compound, case, functional, remark, result
"P42/nmc tetragonal HfO₂, Ba on 6.25% of cation sites, compensating O vacancies on 3.12% of O sites", "clamped to the polar phase's (111) plane at +2% biaxial strain, in its own lowest orientation, one quasi-random Hf30Ba2O62 cell", r²SCAN+rVV10, "the tetragonal cell is distorted, and is tetragonal only on average", "average volume per cation 34.62 Å³; σin-plane, mean (+ tensile, − compressive) 4.9 GPa"
"Li-substituted Pbca Hf₀.₅Zr₀.₅O₂ (antipolar orthorhombic), Li/(all cations) = 6.25%, compensating O vacancy site fraction = 4.69%", "stress-free, one quasi-random Hf15Zr15Li2O61 cell", r²SCAN+rVV10, -, average volume per cation 33.30 Å³
"Zn,W-codoped polar orthorhombic Hf₀.₅Zr₀.₅O₂ (Pca2₁) with 6.25% Zn and 6.25% W on the cation sites", "stress-free, one quasi-random Hf14Zr14Zn2W2O64 cell, uniform polarization reversal through the tetragonal structure", r²SCAN+rVV10, -, cell volume per cation at the saddle point 33.53 Å³; computed band gap (at the transition state) 3.10 eV
"La,V-codoped polar orthorhombic HfO₂ (Pca2₁) with 3.12% La and 3.12% V on the cation sites", "stress-free, one quasi-random Hf30LaVO64 cell, uniform polarization reversal with oxygen crossing the cation planes, through Pbcm", r²SCAN+rVV10, -, cell volume per cation at the saddle point 32.58 Å³; computed band gap (at the transition state) 1.99 eV
"Ba-substituted Pbca Hf₀.₅Zr₀.₅O₂ (antipolar orthorhombic), Ba/(all cations) = 3.12%, compensating O vacancy site fraction = 1.56%", "clamped to the polar phase's (001) plane at 0% biaxial strain, in its own lowest orientation, one quasi-random Zr16Hf15BaO63 cell", r²SCAN+rVV10, -, "average volume per cation 33.81 Å³; σin-plane, mean (+ tensile, − compressive) 1.5 GPa"
polar orthorhombic (Pca21) Hf0.5Zr0.5O2 with Be on 3.12% of the cation sites and compensating vacancies on 1.56% of the O sites, "(111) film at +2% biaxial strain, one quasi-random Zr16Hf15BeO63 cell, uniform polarization reversal with the polar and spacer layers swapping roles", r²SCAN+rVV10, another path to the same state is lower, cell volume per cation at the saddle point 35.47 Å³; computed band gap (at the transition state) 4.41 eV
polar orthorhombic (Pca21) ZrO2, "clamped to the polar phase's (101) plane at 0% biaxial strain, in its own lowest orientation", r²SCAN+rVV10, -, "average volume per cation 33.89 Å³; σin-plane, mean (+ tensile, − compressive) 0.0 GPa"
polar orthorhombic (Pca21) HfO2 with N on 3.12% of the anion sites and compensating vacancies on 1.56% of the O sites, "(111) film at +2% biaxial strain, Hf32O61N2 cell, uniform polarization reversal with oxygen crossing the cation planes, through Pbcm", r²SCAN+rVV10, -, cell volume per cation at the saddle point 33.47 Å³; computed band gap (at the transition state) 3.62 eV